## bare Cu(111) versus methylated amorphous SiO2 (a model of SiOCH), with 2.8 Si-CH3 and 1.4 OH per nm², initial uptake of RuO4 after the inhibitor 3-hexyne (100 Pa; a full layer wherever it stays), precursor at 10 Pa
transition-state theory on r²SCAN+rVV10 (no better than guessing on published processes) results
remark: this method missed its lab check on sticking probabilities; first steps on ideal surfaces, not a film's selectivity; one patch of a glass that a learned potential made; the slab may have a lower form; this approach missed its lab check on selectivity; uptake on Cu(111) may be too high; uptake on SiOCH may be too low
log10 of the ratio of the uptake rate on Cu(111) to that on SiOCH at 250 °C: 11.5
log10 of the ratio of the uptake rate on Cu(111) to that on SiOCH at 350 °C: 10.2